Calculated properties

alpha-quartz silica [P3221, no. 154], defect pair of a substitutional As impurity at the Si site and a substitutional As impurity at the Si site, charge +1, spin 1/2, about C1 symmetry, nucleus: O with 1 Si at 1.64 Å and 1 As at 1.71 Å, 1.71 Å from the atom with the most spin by HSE06 hybrid DFT (remark: this charge is never the stable one) -> isotropic ¹⁷O hyperfine coupling a -36.0 MHz, axial ¹⁷O hyperfine coupling b (A∥ = a + 2b) -6.93 MHz, quadrupole coupling eQVzz/h of ¹⁷O -8.28 MHz, field-gradient asymmetry η 0.20, net spin on the atom (in its Voronoi cell) 0.034 electrons, net s spin on the atom (in its PAW sphere) 0.004 electrons
rutile titanium dioxide [P42/mnm, no. 136], substitutional Ga impurity at the Ti site, charge +1, spin 1, about Cs symmetry, nucleus: O with 3 Ti at 1.93 to 2.00 Å, 2.75 Å from the atom with the most spin, mean of 4 alike by r2SCAN on HSE06 geometries (remark: in a test radical the isotropic part was over 25% off the all-electron value) -> isotropic ¹⁷O hyperfine coupling a -2.18 MHz, axial ¹⁷O hyperfine coupling b (A∥ = a + 2b) -2.37 MHz
alpha-alumina [R-3c, no. 167], defect pair of the H interstitial and a substitutional Si impurity at the Al site, charge +1, spin 1/2, about C1 symmetry, nucleus: O with 4 Al at 1.84 to 1.98 Å and 1 H at 2.03 Å, 2.03 Å from the atom with the most spin by HSE06 hybrid DFT (remark: this charge is never the stable one) -> isotropic ¹⁷O hyperfine coupling a -38.3 MHz, axial ¹⁷O hyperfine coupling b (A∥ = a + 2b) -9.03 MHz, quadrupole coupling eQVzz/h of ¹⁷O 2.25 MHz, field-gradient asymmetry η 0.56, net spin on the atom (in its Voronoi cell) 0.049 electrons, net s spin on the atom (in its PAW sphere) 0.005 electrons
monoclinic HfO2 [P21/c], La on Hf's site next to interstitial H, charge -1, spin 1/2, about C1 symmetry, nucleus: O with 4 Hf at 2.12 to 2.22 Å, 2.15 Å from the atom with the most spin by PBEsol on HSE06 geometries (remark: this charge is never the stable one) -> isotropic ¹⁷O hyperfine coupling a -1.01 MHz, axial ¹⁷O hyperfine coupling b (A∥ = a + 2b) -3.00 MHz, quadrupole coupling eQVzz/h of ¹⁷O -0.88 MHz, net spin on the atom (in its Voronoi cell) 0.043 electrons
magnesium oxide (MgO), substitutional C impurity at the O site, charge +2, spin 1, about C2v symmetry, nucleus: O with 6 Mg at 2.08 to 2.14 Å, 3.27 Å from the atom with the most spin, mean of 4 alike by PBEsol on HSE06 geometries (remark: this charge is never the stable one) -> isotropic ¹⁷O hyperfine coupling a -1.33 MHz, axial ¹⁷O hyperfine coupling b (A∥ = a + 2b) -1.13 MHz, quadrupole coupling eQVzz/h of ¹⁷O -0.46 MHz, net spin on the atom (in its Voronoi cell) 0.012 electrons
hexagonal lanthanum oxide [P-3m1, no. 164], substitutional C impurity at the O site, charge -1, spin 1/2, on the O site with 6 La at a mean 2.73 Å, about D3d symmetry, nucleus: O with 4 La at 2.35 to 2.39 Å, 3.2 Å from the atom with the most spin, mean of 6 alike by DD-PBE0 on HSE06 geometries -> isotropic ¹⁷O hyperfine coupling a -0.75 MHz, axial ¹⁷O hyperfine coupling b (A∥ = a + 2b) -0.97 MHz, quadrupole coupling eQVzz/h of ¹⁷O 0.13 MHz, net spin on the atom (in its Voronoi cell) 0.009 electrons
hafnon (hafnium silicate), defect pair of an O-site vacancy and an O-site vacancy, charge -1, spin 1/2, about C1 symmetry, nucleus: O with 1 Si at 1.70 Å and 2 Hf at 2.09 to 2.22 Å, 4.15 Å from the atom with the most spin by r2SCAN on HSE06 geometries (remark: this charge is never the stable one; in a test radical the isotropic part was over 25% off the all-electron value) -> isotropic ¹⁷O hyperfine coupling a -19.3 MHz, axial ¹⁷O hyperfine coupling b (A∥ = a + 2b) -1.59 MHz
antiferrodistortive strontium titanate, substitutional Cu impurity at the Ti site, charge -1, spin 1, about C1 symmetry, nucleus: O with 1 Ti at 1.88 Å, 1 Cu at 1.99 Å and 3 Sr at 2.65 to 2.73 Å, 1.99 Å from the atom with the most spin, mean of 3 alike by DD-PBE0 on HSE06 geometries (remark: some of the distortion may be the host's own) -> isotropic ¹⁷O hyperfine coupling a -28.3 MHz, axial ¹⁷O hyperfine coupling b (A∥ = a + 2b) -10.5 MHz, quadrupole coupling eQVzz/h of ¹⁷O -3.53 MHz, net spin on the atom (in its Voronoi cell) 0.119 electrons
monoclinic zirconia, substitutional As impurity at the O site, charge +2, spin 1/2, on the O site with 3 Zr at a mean 2.09 Å, about C1 symmetry, nucleus: O with 3 Zr at 2.04 to 2.15 Å, 2.67 Å from the atom with the most spin by r2SCAN on HSE06 geometries (remark: this charge is never the stable one; in a test radical the isotropic part was over 25% off the all-electron value) -> isotropic ¹⁷O hyperfine coupling a -17.1 MHz, axial ¹⁷O hyperfine coupling b (A∥ = a + 2b) -6.62 MHz
bixbyite indium oxide, substitutional Cu impurity at the In site, charge +1, spin 3/2, on the In site with 6 O at a mean 2.18 Å, about C1 symmetry, nucleus: O with 1 Cu at 2.01 Å and 3 In at 2.17 to 2.23 Å, 2.01 Å from the atom with the most spin, mean of 2 alike by PBEsol on HSE06 geometries (remark: the ground state is unsure; not a gapped ground state in this method) -> isotropic ¹⁷O hyperfine coupling a -13.2 MHz, axial ¹⁷O hyperfine coupling b (A∥ = a + 2b) -8.37 MHz, quadrupole coupling eQVzz/h of ¹⁷O -3.00 MHz, net spin on the atom (in its Voronoi cell) 0.185 electrons
zinc oxide (ZnO), substitutional As impurity at the Zn site, charge +2, spin 1/2, about C3v symmetry, nucleus: O with 4 Zn at 1.96 to 2.03 Å, 3.1 Å from the atom with the most spin by DD-PBE0 on HSE06 geometries (remark: this charge is never the stable one) -> isotropic ¹⁷O hyperfine coupling a -12.1 MHz, axial ¹⁷O hyperfine coupling b (A∥ = a + 2b) -2.21 MHz, quadrupole coupling eQVzz/h of ¹⁷O 0.42 MHz, net spin on the atom (in its Voronoi cell) 0.016 electrons
sinoite (disilicon dinitride oxide), defect pair of the H interstitial and a N-site vacancy, charge -1, spin 1/2, about C1 symmetry, nucleus: O with 2 Si at 1.62 to 1.66 Å, 1.66 Å from the atom with the most spin by DD-PBE0 on HSE06 geometries (remark: this charge is never the stable one) -> isotropic ¹⁷O hyperfine coupling a -9.64 MHz, axial ¹⁷O hyperfine coupling b (A∥ = a + 2b) -2.96 MHz, quadrupole coupling eQVzz/h of ¹⁷O -4.45 MHz, net spin on the atom (in its Voronoi cell) 0.019 electrons